Crystal	System	Method	Remark	Result
bare TiN(100)	reaction LaCp3 → La(C5H5)2* + C5H5* (LaCp3 = tris(cyclopentadienyl)lanthanum), 1.16 nm² cell, gas at 10 Pa	transition-state theory on r²SCAN+rVV10	this method missed its lab check on sticking probabilities; crowded by its periodic images; the path was followed in a higher electronic state; with estimated vibrations	log10 of the forward prefactor in s⁻¹ at 250 °C, with the adsorbed state as the initial state 13.6; log10 of the surface reaction rate constant relative to the adsorbed state, k in s⁻¹, T = 250 °C 9.7
amorphous SiO2 with 4.1 OH per nm²	reaction Ru(tmm)(CO)3 → Ru(tmm)(CO)2* + CO (Ru(tmm)(CO)3 = tricarbonyl(trimethylenemethane)ruthenium) at a full inhibitor layer of phenol (bound by phenol + OH* → C6H5O* + H2O; 4.1 per nm²), less one molecule per cell,, 1.45 nm² cell, gas at 10 Pa	transition-state theory on r²SCAN+rVV10	not checked against measurements; from a constrained structure, not a true saddle; one patch of a glass that a learned potential made; the constraint may raise the top; the slab has a lower form; with estimated vibrations	log10 of the forward prefactor in s⁻¹ at 250 °C, with the adsorbed state as the initial state 11.9; log10 of the surface reaction rate constant relative to the adsorbed state, k in s⁻¹, T = 250 °C -14.4
m-HfO2(-111) with surface hydroxyls present as bridging OH (2.3 nm⁻²) and terminal OH (2.3 nm⁻²)	reaction O-H* + Ru(dmbd)(CO)3 → O-Ru(CO)3(dmbd·H)* (Ru(dmbd)(CO)3 = tricarbonyl(2,3-dimethylbutadiene)ruthenium), 1.31 nm² supercell, gas pressure 10 Pa	transition-state theory on r²SCAN+rVV10	this method missed its lab check on sticking probabilities; a lower path may exist; with estimated vibrations	log10 of the forward prefactor in s⁻¹ at 250 °C, with the adsorbed state as the initial state 11.8; log10 of the surface reaction rate constant relative to the adsorbed state, k in s⁻¹, T = 250 °C -5.7
bare copper(110)	reaction HfCl4 → HfCl3* + Cl* at a full inhibitor layer of butanethiol (bound by BuSH → C4H9S* + ½ H2; 5.6 per nm²), less one molecule per cell,, 1.08 nm² supercell, gas pressure 10 Pa	transition-state theory on r²SCAN+rVV10	not checked against measurements; from a constrained structure, not a true saddle; the inhibitors move aside, over an unknown barrier; the top may be a constrained point on the way into the layer; with estimated vibrations	log10 of the forward prefactor in s⁻¹ at 250 °C, with the adsorbed state as the initial state 12.6; log10 of the surface reaction rate constant relative to the adsorbed state, k in s⁻¹, T = 250 °C 3.1
bare platinum(111)	reaction Ru(tmm)(CO)3 → C7H5O3Ru* + H* (by C-H scission; Ru(tmm)(CO)3 = tricarbonyl(trimethylenemethane)ruthenium) at a full inhibitor layer of butylphosphonic acid (bound by BuPO3H2 → PC4H10O3* + ½ H2; 4.8 per nm²), 1.67 nm² supercell, gas pressure 10 Pa	transition-state theory on r²SCAN+rVV10	not checked against measurements; from a constrained structure, not a true saddle; with estimated vibrations	log10 of the forward prefactor in s⁻¹ at 250 °C, with the adsorbed state as the initial state 11.8; log10 of the surface reaction rate constant relative to the adsorbed state, k in s⁻¹, T = 250 °C -37.6
bare ruthenium(0001)	reaction Al(iBu)3 → Al(iBu)2* + iBu* (Al(iBu)3 = triisobutylaluminium) at a full inhibitor layer of aniline (bound by aniline → C6H6N* + ½ H2; 1.9 per nm²), 1.57 nm² supercell, gas pressure 10 Pa	transition-state theory on r²SCAN+rVV10	not checked against measurements; an unconfirmed saddle; with estimated vibrations	log10 of the forward prefactor in s⁻¹ at 250 °C, with the adsorbed state as the initial state 13.1; log10 of the surface reaction rate constant relative to the adsorbed state, k in s⁻¹, T = 250 °C -0.7
bare cobalt(0001)	reaction [C4H7O]* + Ru(tmm)(CO)3 → [C4H7O]Ru(tmm)(CO)2* + CO (Ru(tmm)(CO)3 = tricarbonyl(trimethylenemethane)ruthenium) at a full inhibitor layer of butanal (bound by butanal → C4H7O* + ½ H2; 6.1 per nm²), less one molecule per cell,, 1.47 nm² supercell, gas pressure 10 Pa	transition-state theory on r²SCAN+rVV10	not checked against measurements; a structure isn't fully relaxed; from a constrained structure, not a true saddle; the reference layer relaxed to a lower form; with estimated vibrations	log10 of the forward prefactor in s⁻¹ at 250 °C, with the adsorbed state as the initial state 12.5; log10 of the surface reaction rate constant relative to the adsorbed state, k in s⁻¹, T = 250 °C -29.1
bare molybdenum(110)	reaction [C6H13S]* + MoO2Cl2 → Cl* + [C6H13S]MoO2Cl* at a full inhibitor layer of hexanethiol (bound by HexSH → C6H13S* + ½ H2; 5.9 per nm²), 1.54 nm² supercell, gas pressure 10 Pa	transition-state theory on r²SCAN+rVV10	not checked against measurements; from a constrained structure, not a true saddle; other bonds change too; the top may be a constrained point on the way into the layer; with estimated vibrations	log10 of the forward prefactor in s⁻¹ at 400 °C, with the adsorbed state as the initial state 12.2; log10 of the surface reaction rate constant relative to the adsorbed state, k in s⁻¹, T = 400 °C -4.6
bare tungsten(110)	reaction Mo(MeCp)(CO)2(NO) → O* + C8H7MoNO2* (Mo(MeCp)(CO)2(NO) = dicarbonyl(methylcyclopentadienyl)(nitrosyl)molybdenum) at a full inhibitor layer of butanethiol (bound by BuSH → C4H9S* + ½ H2; 6.1 per nm²), less one molecule per cell,, 1.48 nm² supercell, gas pressure 10 Pa	transition-state theory on r²SCAN+rVV10	not checked against measurements; from a constrained structure, not a true saddle; the inhibitors move aside, over an unknown barrier; the reference layer relaxed to a lower form; the top may be a constrained point on the way into the layer; with estimated vibrations	log10 of the forward prefactor in s⁻¹ at 250 °C, with the adsorbed state as the initial state 12.1; log10 of the surface reaction rate constant relative to the adsorbed state, k in s⁻¹, T = 250 °C -4.5
hydroxylated wz-ZnO(0001) slab with a bridging OH surface density of 5.6 nm⁻²	reaction O-[C3H9Si]* + Hf(NMe2)4 → O-Hf(NMe2)3* + [C3H9Si]NMe2 (Hf(NMe2)4 = tetrakis(dimethylamido)hafnium) at a full inhibitor layer of (dimethylamino)trimethylsilane (bound by SiMe3(NMe2) + H* → SiC3H9* + C2H7N; 2.8 per nm²), 1.44 nm² supercell, gas pressure 10 Pa	transition-state theory on r²SCAN+rVV10	not checked against measurements; a higher saddle may lie on the way; from a constrained structure, not a true saddle; the polar slab has an unscreened field; with estimated vibrations	log10 of the forward prefactor in s⁻¹ at 250 °C, with the adsorbed state as the initial state 7.7; log10 of the surface reaction rate constant relative to the adsorbed state, k in s⁻¹, T = 250 °C -20.1
non-crystalline Al2O3 with 7.2 surface OH groups per square nanometer	reaction O-[C3H9Si]* + MoO2(acac)2 → O-MoO(acac)2(O[C3H9Si])* (MoO2(acac)2 = bis(acetylacetonato)dioxomolybdenum) at a full inhibitor layer of (dimethylamino)trimethylsilane (bound by SiMe3(NMe2) + H* → SiC3H9* + C2H7N; 2.7 per nm²), 1.11 nm² supercell, gas pressure 10 Pa	transition-state theory on r²SCAN+rVV10	not checked against measurements; one patch of a glass that a learned potential made; the slab has a lower form; with estimated vibrations	log10 of the forward prefactor in s⁻¹ at 250 °C, with the adsorbed state as the initial state 10.2; log10 of the surface reaction rate constant relative to the adsorbed state, k in s⁻¹, T = 250 °C -6.9
bare (100) face of TiC	reaction Ru(tmm)(CO)3 → Ru(tmm)(CO)2* + CO* (Ru(tmm)(CO)3 = tricarbonyl(trimethylenemethane)ruthenium), 1.21 nm² supercell, gas pressure 10 Pa	transition-state theory on r²SCAN+rVV10	this method missed its lab check on sticking probabilities; a lower, reacted state exists	log10 of the forward prefactor in s⁻¹ at 250 °C, with the adsorbed state as the initial state 12.6; log10 of the surface reaction rate constant relative to the adsorbed state, k in s⁻¹, T = 250 °C 5.4
native oxide of tungsten, modeled as amorphous WO3 with 4.1 OH per nm²	reaction O-[C5H13O2Si]* + HfCl4 → O-HfCl3* + [C5H13O2Si]Cl at a full inhibitor layer of trimethoxy(propyl)silane (bound by Si(nPr)(OMe)3 + H* → SiC5H13O2* + CH4O; 2.0 per nm²), less one molecule per cell,, 1.46 nm² supercell, gas pressure 10 Pa	transition-state theory on r²SCAN+rVV10	not checked against measurements; a higher saddle may lie on the way; an unconfirmed saddle; one patch of a glass that a learned potential made; with estimated vibrations	log10 of the forward prefactor in s⁻¹ at 250 °C, with the adsorbed state as the initial state 13.1; log10 of the surface reaction rate constant relative to the adsorbed state, k in s⁻¹, T = 250 °C -11.5
bare (110) face of NiAl	reaction [C6H6N]* + Ru(EtCp)2 → EtCp* + [C6H6N]Ru(EtCp) (Ru(EtCp)2 = bis(ethylcyclopentadienyl)ruthenium) at a full inhibitor layer of aniline (bound by aniline → C6H6N* + ½ H2; 4.3 per nm²), 0.92 nm² supercell, gas pressure 10 Pa	transition-state theory on r²SCAN+rVV10	not checked against measurements; a structure isn't fully relaxed; a surface atom is drawn up, over an unknown barrier; from a constrained structure, not a true saddle; with estimated vibrations	log10 of the forward prefactor in s⁻¹ at 250 °C, with the adsorbed state as the initial state 14.0; log10 of the surface reaction rate constant relative to the adsorbed state, k in s⁻¹, T = 250 °C -39.1
model Ru native oxide: disordered RuO2 overlayer on Ru(0001), 3.8 OH per nm²	reaction hexyne → C6H9* + H* (by C-H scission; hexyne = 3-hexyne), 1.57 nm² supercell, gas pressure 10 Pa	transition-state theory on r²SCAN+rVV10	this method missed its lab check on sticking probabilities; one patch of a glass that a learned potential made; with estimated vibrations	log10 of the forward prefactor in s⁻¹ at 250 °C, with the adsorbed state as the initial state 13.8; log10 of the surface reaction rate constant relative to the adsorbed state, k in s⁻¹, T = 250 °C 2.3
amorphous MoO3 with 4.1 OH per nm² (a model of molybdenum's native oxide), carrying the product of Ru(PhEt)(Et-chd) → Ru(PhEt)* + Et-chd	reaction Ru(PhEt)* + H2 → RuH(PhEt·H)*, 1.46 nm² supercell, gas pressure 10 Pa	transition-state theory on r²SCAN+rVV10	not checked against measurements; a lower path may exist; a structure isn't fully relaxed; an approximate top, which may be no true saddle; includes a rearrangement of the surface; its electronic state is in doubt; one patch of a glass that a learned potential made; the precursor's own reaction is doubtful; with estimated vibrations	log10 of the forward prefactor in s⁻¹ at 250 °C, with the adsorbed state as the initial state 15.0; log10 of the surface reaction rate constant relative to the adsorbed state, k in s⁻¹, T = 250 °C 3.1